DFT results

At the hybrid DFT (HSE06) level, In2 N1 Zr6 in No. 225 shows a N(E) within ~0.4 eV of EF of 0.803 states/eV per atom.

At the HSE03 level, In2 O1 Y6 in No. 225 shows a N(E) within ~0.4 eV of EF of 0.801 states/eV per atom.

At the DFT (PBEsol) level, a Sn dopant on a Ga site in ordered CaIn₀.₅Ga₀.₅N in No. 99 (1 out of 4) (remark: doubtful) shows a N(E) within ~0.4 eV of EF of 0.112 states/eV per atom.

At the BEEF-vdW level, ordered In₀.₅Ga₂.₅S₄ in No. 10 shows a N(E) within ~0.4 eV of EF of 0.213 states/eV per atom and an enthalpy of mixing ΔH_mix from the R3̄m end members In₃S₄ and Ga₃S₄ of 11.40 meV atom⁻¹.

According to DFT (r2SCAN), As substituting for Sb in Ti10Al3Sb3 in P-62m (1 in 6) has a N(E) within ~0.4 eV of EF of 0.767 states/eV per atom.

According to DFT-LDA, TaNbSi2P2 in P4mm has a N(E) within ~0.4 eV of EF of 0.234 states/eV per atom.

At the DFT-LDA level, Se substituting for Te in V2Te in P4/nmm (1 in 8) shows a N(E) within ~0.4 eV of EF of 0.853 states/eV per atom.

At the DFT (PBEsol) level, In1 Ni3 Sn2 in No. 63 shows a N(E) within ~0.4 eV of EF of 0.508 states/eV per atom.

According to DFT (r2SCAN), a neutral Rh vacancy in Ge1 La2 Rh3 in No. 194 (36 atoms per supercell) has a N(E) within ~0.4 eV of EF of 0.641 states/eV per atom.

According to r2SCAN+SOC, a neutral Ga vacancy (site 3 of 3) in Ga3 Hf4 Pt1 in No. 25 (32 atoms per supercell) has a N(E) within ~0.4 eV of EF of 0.579 states/eV per atom.

At the DFT (r2SCAN) level, a neutral Mg-on-Y antisite in Mg3Y3IrCuZn in P3 (27-atom cell) shows a N(E) within ~0.4 eV of EF of 0.683 states/eV per atom.

At the DFT-LDA level, Hf2 S6 W1 in No. 162 shows a N(E) within ~0.4 eV of EF of 0.536 states/eV per atom.

At the DFT (r2SCAN) level, an Al dopant on a Pt site (next to 8 Pt and 4 W) in Ni1 Pt6 W1 in No. 123 (1 out of 24) shows a N(E) within ~0.4 eV of EF of 0.723 states/eV per atom, a spin polarization around the Fermi energy of -27.37 %, a total spin moment per cell of 5.128 μB and a maximum spin magnetic moment on a single atom of 0.987 μB.

According to DFT (r2SCAN), Mo substituting for Mn in MnNi2Zn in P4/mmm (1 in 8) (remark: doubtful: it relaxed to a cell whose proportions differ from the given one's by over 8%) has a N(E) within ~0.4 eV of EF of 0.402 states/eV per atom, a spin polarization around the Fermi energy of -5.68 %, a total spin moment per cell of 36.99 μB and a maximum spin magnetic moment on a single atom of 3.807 μB.

At the r2SCAN+D3(BJ)+SOC level, a Sr dopant on a Ba site in Ba1 Pd5 in No. 191 (1 out of 6) shows a N(E) within ~0.4 eV of EF of 0.834 states/eV per atom.

According to HISS, an Ag dopant on a Nb site (site 3 of 3) in 4H-NbSe₂ in No. 187 (1 out of 12) has a N(E) within ~0.4 eV of EF of 0.570 states/eV per atom.

At the hybrid DFT (HSE06) level, a neutral Ge interstitial in Sn2Si5C6Ge in P1 (28-atom cell) shows a N(E) within ~0.4 eV of EF of 0.101 states/eV per atom.

According to hybrid DFT (HSE06), a Pt dopant on an Al site (next to 6 Al and 8 Ru) in Al3 Ru2 in No. 139 (1 out of 15) has a N(E) within ~0.4 eV of EF of 0.135 states/eV per atom.

At the v2-sregTM level, a neutral Ta vacancy (site 4 of 4) in C8 Ta7 V1 in No. 2 (32 atoms per supercell) shows a N(E) within ~0.4 eV of EF of 0.329 states/eV per atom.

According to r2SCAN+SOC, a neutral H interstitial defect in Nb1 Pt7 in No. 12 (32 atoms per supercell) has a N(E) within ~0.4 eV of EF of 0.739 states/eV per atom.

At the r2SCAN+D3(BJ)-ATM level, ordered W₀.₆₈₇₅Mo₀.₃₁₂₅ in No. 6 shows a N(E) within ~0.4 eV of EF of 0.476 states/eV per atom.

According to DFT (PBEsol), a Cl dopant on a N site (next to 2 Hf, 2 Ta and 2 Zr) in ordered Hf₀.₅Zr₁.₅TaN₃ in No. 8 (1 out of 18) has a N(E) within ~0.4 eV of EF of 0.351 states/eV per atom.

At the GAM level, Ti substituting for Nb in NbCo7 in Fm-3m (1 in 4) (remark: doubtful) shows a N(E) within ~0.4 eV of EF of 1.080 states/eV per atom, a spin polarization around the Fermi energy of -77.77 %, a total spin moment per cell of 38.54 μB and a maximum spin magnetic moment on a single atom of 2.039 μB.

At the hybrid DFT (HSE06) level, a Sn dopant on a Ge site in C38-type MnAlGe (1 out of 8) shows a N(E) within ~0.4 eV of EF of 0.295 states/eV per atom, a spin polarization around the Fermi energy of -15.82 %, a total spin moment per cell of 28.91 μB and a maximum spin magnetic moment on a single atom of 3.905 μB.